When the neutral barium self-interstitial in BaMnWO6 (P312, #149) (27-atom supercell, referenced to the pure elements) is calculated with DFT (PBEsol), the ΔEf is -1.31 eV.
When TiTaNiAu (P4mm) is calculated with PET-OMat-S (machine-learned potential), the formation enthalpy is -0.34 eV atom⁻¹.
We ran HSE12s on the (010) PbSnSSe surface (P2_1/m, #11) (8.4 Å thick film) and found that its computed min. direct gap is 1.880 eV.
We ran DFT (PBEsol) on Mg3Au4Zn (P4/mmm, #123) and found that its softest optical mode frequency at q = 0 (negative if unstable) is 47.95 cm^-1.